Simulation summary

We ran WC on trigonal ordered Mg0.5Cd0.25Hg0.25Te (P3m1) ((0001) biaxial strain, ε∥ = +2%, ε⊥ = 0) and found that its energy relative to the unstrained cell is 6.813 meV/atom and its mean in-plane stress, positive in tension is 1.652 GPa.